Calculated properties

At the PBEsol level, Ca3SeTe2 [P-3m1, #164] (fixed Ca3STe2 cell) shows an average electron effective mass of 0.33 m_e.

According to PBEsol, Mg2HgSe2Te [Cmc21, #36] has an average electron effective mass of 0.14 m_e.

At the r2SCAN level, Ba2LaTaO6 [C2/m] (-0.5% uniaxial strain along [100]) (remark: doubtful) shows an average electron effective mass of 0.77 m_e.

At the HISS level, C10H8N2S2 [P21/c, #14] (pressure: 1 GPa) shows an average electron effective mass of 1.28 m_e.

At the optB88-vdW level, KNaZn3O4 [Cm, #8] shows an average electron effective mass of 0.27 m_e.

At the HSE06 level, SrCaSnPbTe4 [P2/m, #10] shows an average electron effective mass of 0.21 m_e.

At the r2SCAN+rVV10 level, β-SnSe [Cmcm, #63] (remark: doubtful: the gap is so narrow that the bands may be inverted) shows an average electron effective mass of 0.19 m_e.

At the PBEsol level, PbZrO3 [P21/m] shows an average electron effective mass of 0.57 m_e.